Simulation summary

A C atom (in C4H10Ga; bonded to 2 H, C and Ga; one of 2 alike) of reacted GaEt3 (split into C4H10Ga (on Ru) and C2H5 (on Ru)) on Ru(0001) with a quarter monolayer of atomic oxygen adsorbed at hcp hollows in a (2×2) arrangement (coverage 0.99 per nm²) was studied in r2SCAN ΔSCF on r2SCAN+rVV10 geometries (remark: not checked against measurements; other products may be lower), where its core-level C 1s binding-energy shift (relative to C bonded to 2 H, C and Ga in gaseous GaEt3, after adding the adsorbate-free surface's work function) equals -1.02 eV, its initial-state part of the C 1s shift (relative to C bonded to 2 H, C and Ga in gaseous GaEt3, after adding the adsorbate-free surface's work function) equals 1.21 eV and its final-state (screening) part of the C 1s shift (relative to C bonded to 2 H, C and Ga in gaseous GaEt3, after adding the adsorbate-free surface's work function) equals -2.23 eV.